1. Ga$_2$TeS$_2$ in I4$_1$md, Ni at the Ga position (Ni$_{Ga}$), in the growth that favours it most: r2SCAN+rVV10 with HSE06 band edges formation energy with Fermi level in mid gap 0.88 eV